First-principles data

Task: estimate the HSE06 on r2SCAN geometries result for an O atom (bonded to 3 In and 1 Zn; 3.14 Å from the defect) at an O vacancy holding one H (charge +1; as H on metal; the missing O was bonded to 2 In and 1 Zn; nearest metals In at 2.0 Å, In at 2.2 Å, Zn at 2.6 Å, Ga at 3.4 Å and Ga at 3.6 Å) in amorphous-phase InGaZnO4 (remark: such values missed their lab check; a learned potential made the glass; includes a lasting rearrangement of the glass).
Answer: ¹⁷O quadrupolar coupling constant C_Q -0.95 MHz